Computed values

According to PBEsol ΔSCF on r2SCAN+rVV10 geometries, a surface Co atom (bonded to 9 Co, and to 2 C and Co of the adsorbate; 0.3 Å above the adsorbate-free surface's top heavy atom) beside reacted CoCp2 (split into C10H8Co (on Co) and 2 × H (on Co)) on bare Co(0001) (coverage 1.19 per nm²) (remark: its lab check passed, but had no case like this; other products may be lower; about the mean of a spin-split line) has a Co 2p3/2 relative binding energy (substrate line set to zero) of -0.25 eV.
At the r2SCAN ΔSCF on r2SCAN+rVV10 geometries level, a surface Co atom (bonded to 7 Si, and to Cl of the adsorbate; 0.5 Å below the adsorbate-free surface's top heavy atom) beside reacted BCl3 (split into BCl2 (on Co and Si) and Cl (on Co and Si)) on bare CoSi2(111) slab whose topmost trilayer is Si–Co–Si (θ = 0.91 nm⁻²) (remark: its lab check passed, but had no case like this; other products may be lower) shows a Co 2p3/2 relative binding energy (substrate line set to zero) of -0.31 eV, a Co 2p3/2 initial-state shift vs. the substrate line of -0.14 eV and a Co 2p3/2 XPS shift due to final-state effects, measured from the substrate's own peak of -0.17 eV.